With r²SCAN+rVV10//rev-vdW-DF2, we obtain for SiClI* → SiI* + Cl* on the Sc/Si-terminated ScSi(010) surface (lattice constants c < a < b) (remark: the same calculation in rev-vdW-DF2 missed its lab check; the saddle is mainly another motion than the bond's breaking) a forward activation barrier from the adsorbed reactant of 0.02 eV.
With PBEsol ΔSCF on r²SCAN+rVV10 geometries, we obtain for a surface As atom (bonded to 3 Ga, and to F of the adsorbate; 0.4 Å below the adsorbate-free surface's top heavy atom) beside reacted F2 (split into F (on As) and F (on Ga)) on bare GaAs(110) (coverage 0.74 per nm²) (remark: its lab check passed, but had no case like this; its calibration, in a metal, may not carry over; other products may be lower) an As 3d5/2 binding energy (referenced to the vacuum level of the adsorbate-free surface, calibrated to one measured line) of 46.96 eV.
With r²SCAN with a full core hole, we obtain for an O atom (neighbours In at 2.11 Å (which has 5 O), In at 2.20 Å (6 O), In at 2.24 Å (6 O), In at 2.27 Å (6 O)) in non-crystalline In–Ga–Zn oxide with [In]:[Ga]:[Zn] = 10:1:1 (defect-free, quenched sample 5, 1 eV broadening, energy scale calibrated to ZnO's measured peak) (remark: not checked against measurements; a learned potential made the glass) an O K-edge XAS peak cross-section (1st of 3 peaks) of 1.12 Mb, a peak absorption cross section at the oxygen K edge (2nd peak out of 3) of 0.68 Mb and a maximum cross-section of the 3rd of 3 peaks in the O K-edge absorption spectrum of 0.83 Mb.
With PBEsol ΔSCF on r²SCAN+rVV10 geometries, we obtain for a Si atom (bonded to 3 H and Si; 2.7 Å above the adsorbate-free surface's top heavy atom) of intact adsorbed Si2H6 on monoclinic HfO₂ with a fluorinated (001) face carrying bridging fluorine at an areal density of 7.6 nm⁻² (coverage 0.95 per nm²) (remark: not checked against measurements; one of several forms of this termination; the surface is metastable, as it has a lower form) a Si 2p3/2 core-level shift (CLS) from the line of Si with bonds to 3 H and to Si in gas-phase Si₂H₆ of -0.61 eV.